Task: estimate the LDA on PBEsol geometries result for randomly distributed O interstitials in Al3Ru2 (I4/mmm) (3.0 defects per 100 lattice sites).
Answer: density of states at the Fermi level 0.27 states/(eV atom)

Q: What does HSE give for a Ga-for-Si substitution in 4H-silicon carbide (hexagonal Si site, spin moment 1 μB in charge state 0 and 0 μB in charge state -1) (remark: such energies were too low in their lab check)?
A: The vertical emission energy if radiative (electron capture at charge 0) is 2.62 eV, the vertical photoionization energy (electron release from charge -1) is 3.08 eV, the vertical emission energy if radiative (hole capture at charge -1) is 0.06 eV and the vertical photoionization energy (hole release from charge 0) is 0.52 eV.

Task: estimate the TASK on r2SCAN+rVV10 geometries result for a shorted capacitor of polar (Pca21) ZrO2 (001) between Mo-ended MoN(0001) electrodes (8 cation planes thick, NiAs-type MoN strained to fit the film, abrupt single-domain model, polarization counted from cubic fluorite) (remark: the same calculation in HSE06 missed its lab check; the electrode is strained by up to 7.6%).
Answer: electron barrier (interface that the polarization points away from) 1.48 eV, electron barrier (interface that the polarization points toward) 2.25 eV, hole barrier (interface that the polarization points away from) 3.63 eV and hole barrier (interface that the polarization points toward) 2.87 eV

Q: What does PBEsol (partly with r2SCAN force constants) + T-matrix and Boltzmann transport give for a P-for-O substitution in wurtzite zinc oxide (P63mc) (RTA solution at 300 K, charge-neutral centers with 1 unpaired electron, N_def = 1×10^20 cm^-3) (remark: the same calculation in r2SCAN missed its lab check; leaves out scattering by the defect's spin or reorientation; the change in the bonds probably reaches beyond the atoms calculated; sensitive to a small gap between the defect's levels)?
A: The phonon frequency (below which 50% of the heat is carried) is 2.0 THz and the phonon mean free path (below which 50% of the heat is carried) is 67 nm.

Task: estimate the r2SCAN ΔSCF on HSE06 geometries result for an O atom (bonded to 3 Hf at 2.08 to 2.13 Å; 2.1 Å from the defect's centre; 5.2 Å into the amorphous HfO2 from the interface) at an O vacancy (charge +2; 5.5 Å into the amorphous HfO2 from the interface) in a stack of bilayer of a-HfO2 on top of a-SiO2 (remark: atoms' shifts narrowly missed their lab check; one small model of the interface).
Answer: core-level O 1s binding-energy shift (relative to the mean line inside the amorphous HfO2 without the defect) 0.40 eV

Task: estimate the ωB97M-V//ωB97X-D3(BJ) result for gas-phase fragmentation of the InCl3(NH3)⁻ anion to InCl2(NH3)⁻ and atomic chlorine (remark: not checked against measurements).
Answer: dissociation energy at 0 K 2.81 eV

Q: What does r²SCAN give for interstitial Si in wurtzite AlN (P63mc) (in the lowest form on its migration path) (remark: a rival form or path lies close; not checked against measurements)?
A: The lowest principal value of the elastic dipole (positive if it expands the crystal) (charge 0) is 24.9 eV, the middle principal value of the elastic dipole (positive if it expands the crystal) (charge 0) is 28.3 eV and the highest principal value of the elastic dipole (positive if it expands the crystal) (charge 0) is 35.6 eV.

Task: estimate the HSE result for pyrite-type gold diantimonide (geometry optimized at the r²SCAN level).
Answer: mean Fermi velocity 8.93 ×10⁵ m/s

Task: estimate the HSE06//r2SCAN+rVV10 result for the reaction OH(surface) + HCl(g) → Cl(surface) + H2O(g) on hydroxylated rutile SnO2(110), with 4.7 terminal OH and 4.7 bridging OH per nm², after replacing 0.8 OH per nm² by Cl (1.29 nm² cell) (remark: not checked against measurements; sensitive to the slab's thickness).
Answer: mean reaction energy (from zero up to this coverage) -0.39 eV

Q: What does r2SCAN molecular dynamics give for one impact of a neutral 35 eV Ar atom on free sheet of graphene (θ_i = 0° from the normal, aim point 0.1 Å off the center of the widest top-layer gap, impact parameter b = 1.32 Å (top C) and 1.36 Å (top C), T_slab = 0 K, depth = 0 at the topmost host atom, positive downward) (remark: one trajectory, not a mean)?
A: The depth of the projectile (at 62.7 fs) is -1.13 Å, the depth of the projectile (at 85.6 fs) is -1.74 Å and the depth of the projectile (at 108.9 fs) is -2.37 Å.

Task: estimate the PBEsol on r2SCAN geometries result for an Cu atom dissolved interstitially in amorphous HfSiO4 (charge state +2, E_F at midgap, averaged over the lowest-energy site of each cell) (remark: not checked against measurements; a learned potential made the glass).
Answer: solution energy (against bulk Cu) 2.24 eV and solution energy (against a free Cu atom) -1.83 eV

Task: estimate the r2SCAN+rVV10 result for the band of the rock of CH2 bonded to C and S (mixed with the rock of CH3 bonded to C; one mode per cell) at the reacting site after the step OH* + EtSH → SEt* + H2O on hydroxylated m-HfO2(-111) surface (OH coverage: 2.3 nm⁻² terminal, 2.3 nm⁻² bridging) (cell area 1.3 nm²) (remark: such values missed their lab check in r2SCAN+rVV10; the product may have lower forms).
Answer: harmonic wavenumber 767 cm-1 and harmonic wavenumber with D in place of H 569 cm-1

Q: What does scalar-relativistic MP2 give for the Y + Cs system (two neutral atoms in free space) (lowest state found, referenced to the free atoms) (remark: not checked against measurements)?
A: The interaction energy (1.4 Å apart) is 68.55 eV, the interaction energy (1.5 Å apart) is 48.54 eV, the interaction energy (1.6 Å apart) is 34.69 eV, the interaction energy (1.8 Å apart) is 17.90 eV, the interaction energy (2 Å apart) is 9.132 eV and the interaction energy (2.2 Å apart) is 4.633 eV.

Q: What does LAK on r2SCAN geometries give for an In atom (neighbours O at 2.08, 2.09, 2.13, 2.14, 2.33 and 2.64 Å; nearest metal Ga at 3.02 Å; 4.97 Å from the defect) at an O vacancy (charge +1; the missing O was bonded to 1 In and 2 Zn; nearest metals Zn at 1.6 Å, In at 2.0 Å, Zn at 2.5 Å, Zn at 3.3 Å and Zn at 3.4 Å) in amorphous phase of In-Ga-Zn-O with 2:1:3 cation stoichiometry (remark: not checked against measurements; a learned potential made the glass; the structure isn't a minimum in HSE06; it may ionize in a larger cell; the isotropic part lacks core polarization; this form is never the stable one in HSE06)?
A: The isotropic ¹¹⁵In hyperfine coupling is 74.4 MHz, the principal ¹¹⁵In hyperfine value (smallest in size) is 72.0 MHz, the principal ¹¹⁵In hyperfine value (middle in size) is 72.5 MHz and the principal ¹¹⁵In hyperfine value (largest in size) is 78.7 MHz.

Task: estimate the PBEsol ΔSCF on r2SCAN+rVV10 geometries result for a C atom (in C3H8N; bonded to 3 H and N) of the adsorbed product of the step Hf(NEtMe)4 → Hf(NEtMe)3* + NEtMe* on bare Ge(100), with buckled dimers (p(2×2)) (coverage 0.78 per nm²) (remark: its lab check passed, but had no case like this; the product may have lower forms).
Answer: core-level C 1s binding energy (from the vacuum level of the adsorbate-free surface, calibrated to one measured line) 290.06 eV

Task: estimate the PBE0-D3(BJ)//ωB97X-D3(BJ) result for the gas-phase dissociation W(CO)5(NH3) → W(CO)5 + NH3 (remark: not checked against measurements).
Answer: bond dissociation energy at 0 K 1.43 eV

Q: What does rev-vdW-DF2 give for atomic hydrogen on the bare TaC(100) surface (0.78/nm² coverage) (remark: the same calculation in r2SCAN+rVV10 missed its lab check)?
A: The adsorption energy (negative if bound) is -2.47 eV and the adsorption energy (against half a free H2 molecule) is -0.04 eV.

Task: estimate the LAK on r2SCAN geometries result for an O atom (bonded to 2 In and 2 Zn at 1.93 to 2.24 Å) in amorphous In-Ga-Zn oxide (In:Ga:Zn = 4:2:3) (defect-free, quenched sample 1) (remark: such values missed their lab check; a learned potential made the glass).
Answer: quadrupole coupling C_Q of ¹⁷O -1.92 MHz

Q: What does GGA-PBEsol give for randomly placed Si atoms on Rh sites in RhSi (P213) (6.2 per 100 lattice sites, or 12% of the Rh sites) (remark: the lattice partly rebuilt itself on relaxing; a cell changed shape, which a film might not allow; not fully relaxed)?
A: The root-mean-square displacement of the atoms from their lattice sites is 0.32 Å and the largest principal strain against the perfect crystal at equal volume (in any cell, uncertain by up to 2 points) is 4.2 %.

Q: What does r2SCAN+rVV10 give for atomic H adsorbed on bare WC(0001), ending in W (coverage 1.14 per nm²)?
A: The deformation energy of the surface is 0.03 eV, the interaction energy of the deformed adsorbate and surface is -3.56 eV, the nonlocal dispersion term of the adsorption energy is -0.04 eV, the zero-point energy change on adsorption is 0.21 eV and the highest harmonic wavenumber of the adsorbate is 1153 cm-1.

Q: What does PBE0-D3(BJ) give for gaseous SnH3(OH)?
A: The dipole moment is 1.69 D, the HOMO energy is -8.26 eV, the calculated HOMO-LUMO gap is 7.51 eV, the zero-point energy is 86.5 kJ/mol, the standard entropy at 298 K is 287 J/(mol K) and the harmonic wavenumber of the strongest infrared band is 1935 cm-1.

Q: What does rev-vdW-DF2 give for a 3 ML film of MoS2 with layer sequence (AbA)(BcB)(CaC) (bottom-up stacking notation, uppercase anions, clamped-ion calculation with symmetric dual-gate doping and 300 K carriers) (remark: not checked against measurements)?
A: The share of the carriers on layer 1 from the bottom with 3×10¹³ holes per cm² is 0.18, the share of the carriers on layer 2 from the bottom with 3×10¹³ holes per cm² is 0.52, the share of the carriers on layer 3 from the bottom with 3×10¹³ holes per cm² is 0.29, the share of the carriers on layer 1 from the bottom with 1×10¹³ holes per cm² is 0.16, the share of the carriers on layer 2 from the bottom with 1×10¹³ holes per cm² is 0.56 and the share of the carriers on layer 3 from the bottom with 1×10¹³ holes per cm² is 0.28.

Task: estimate the r2SCAN+rVV10//rev-vdW-DF2 result for the reaction IrCp(CO)2(g) + AlI3(g) + 1/2 H2(g) → IrAl(s) + CpH(g) + 2 CO(g) + 3/2 I2(g) (remark: this method missed its lab check, putting depositions too far uphill).
Answer: electronic reaction energy 2.23 eV, reaction free energy with each gas at 1 bar (200 °C) 0.92 eV, reaction free energy with each gas at 1 bar (300 °C) 0.66 eV and reaction free energy with each gas at 1 bar (400 °C) 0.41 eV

Task: estimate the HSE06 on r2SCAN geometries result for an H atom (of a hydroxyl; nearest O at 0.973 and 2.05 Å; its O has Ga at 1.86 Å (which has 4 O), In at 2.31 Å (6 O), Zn at 2.39 Å (5 O)) at interstitial H (charge +1; as a hydroxyl; nearest metals Ga at 2.4 Å, In at 2.5 Å, Zn at 2.8 Å, Ga at 2.9 Å and In at 3.4 Å) in amorphous phase of In-Ga-Zn-O with 2:2:1 cation stoichiometry (remark: such values missed their lab check, which had only other elements; a learned potential made the glass).
Answer: quadrupole coupling C_Q of ²H 0.276 MHz and field-gradient asymmetry η 0.05